Fe3Ge in Pm-3m
functional: BLYP
net magnetic moment μ: 1.59 μB per atom
experiment: saturation moment per atom = 1.65 μB (cubic)

SnCr2O4 in Ama2, No. 40
functional: r²SCAN
net magnetic moment μ: 0.86 μB per atom

CrSi in P213
functional: AM05
net magnetic moment μ: 0.00 μB per atom

HfZrVN3 in Imm2, No. 44
functional: TPSS
net magnetic moment μ: 0.25 μB per atom

Tb2BiO2 in I4/mmm, No. 139, (100) biaxial strain, ε = +3%
functional: WC
net magnetic moment μ: 2.37 μB per atom

HfV in Pm-3m, No. 221
functional: GGA-PBE
remark: not the ground state
net magnetic moment μ: 1.18 μB per atom

spinel Co3Se4 in Fd-3m, No. 227
functional: GGA-PBE
remark: doubtful
net magnetic moment μ: 0.03 μB per atom

Sr2RuTaO6 in P4/mmm, No. 123, (001) biaxial strain, ε = +1.6%
functional: SCAN
net magnetic moment μ: 0.10 μB per atom

rock-salt CrN, uniaxial strain ∥ [111]: -3%
functional: GGA-PBE
remark: not the ground state
net magnetic moment μ: 1.20 μB per atom

Fe3Co2Ni2 in Cm, No. 8, (010) biaxial strain, ε = +4.5%
functional: GGA-PBEsol
net magnetic moment μ: 1.83 μB per atom

K2Mn3HfF12 in R-3m, No. 166
functional: r²SCAN
net magnetic moment μ: 0.28 μB per atom

TiNbO4 in P-4m2, No. 115, lattice parameters set to ScNbO4 values
functional: GGA-PBE
net magnetic moment μ: 0.16 μB per atom

CrCdSTe in P3m1, -0.5% uniaxial strain along [1-100]
functional: GGA-PBEsol
net magnetic moment μ: 0.86 μB per atom

Cu3Co in Fm-3m, No. 225, lattice parameters set to Cu3Al values
functional: WC
net magnetic moment μ: 0.39 μB per atom

FeVO4 in Cmcm, No. 63
functional: revTPSS
remark: not the ground state
net magnetic moment μ: 0.83 μB per atom

MoVSTe3 in P3m1, No. 156
functional: LDA (VWN)
net magnetic moment μ: 0.07 μB per atom

RuIrCo2 in P4/mmm, on the lattice of TaIrCo2
functional: GGA-PBEsol
net magnetic moment μ: 0.49 μB per atom

MnFe6Pt in Cmmm, at 4.5 GPa
functional: PW91
net magnetic moment μ: 2.18 μB per atom

CrVO3 in R32, No. 155, (0001) biaxial strain, ε = +2%
functional: WC
net magnetic moment μ: 0.00 μB per atom

TiWCo4 in F-43m, No. 216
functional: r²SCAN
net magnetic moment μ: 1.08 μB per atom

CuZr in Pm-3m, +3% biaxial strain in the (111) plane
functional: rSCAN
net magnetic moment μ: 0.00 μB per atom

CoNi3Cu8 in Pm-3m, No. 221
functional: LAK
net magnetic moment μ: 0.17 μB per atom

LiSiVO5 in P2_1/m, No. 11
functional: r²SCAN
net magnetic moment μ: 0.00 μB per atom

Mn2CoNi in P4/mmm, No. 123
functional: GGA-PBE
net magnetic moment μ: 2.21 μB per atom